* La6Mg23Ge (Fm-3m): r2SCAN occupation n_4p per Ge atom 3.0, DOS-weighted average of E − EF over occupied Ge 4p states -1.41 eV
* Ba2Au2Al6Si3 (I4mm): r2SCAN density 5.63 g/cm³
* Ba2SnGeN (P21/m): r²SCAN+rVV10 elastic tensor component C46 -0.4 GPa
* Ta9O21(PO4) (I-4): r2SCAN ⟨V_Bader⟩(Ta) 9.3 Å³, ⟨V_Bader⟩(P) 2.7 Å³, ⟨V_Bader⟩(O) 14.8 Å³
* GdCuGa3 (I4mm): r2SCAN ⟨V_Bader⟩(Gd) 18.4 Å³, ⟨V_Bader⟩(Cu) 16.3 Å³, ⟨V_Bader⟩(Ga) 18.1 Å³
* CsAgThSe3 (Cmcm): r²SCAN+rVV10 ⟨V_Bader⟩(Cs) 37.4 Å³, ⟨V_Bader⟩(Ag) 21.2 Å³, ⟨V_Bader⟩(Th) 21.8 Å³, ⟨V_Bader⟩(Se) 35.5 Å³
* NaMoO3F (P21/m): r2SCAN ΔE_hull 0.0 meV atom⁻¹, cohesive energy (E_coh) 5.07 eV atom⁻¹, density 3.83 g/cm³
* CuAu6In (Amm2): r2SCAN interband contribution to ε2 at 0.5 eV 112, interband contribution to ε2 at 0.75 eV 36, interband contribution to ε2 at 1 eV 15, interband contribution to ε2 at 1.25 eV 7.7, interband contribution to ε2 at 1.5 eV 5.7, interband contribution to ε2 at 2 eV 7.0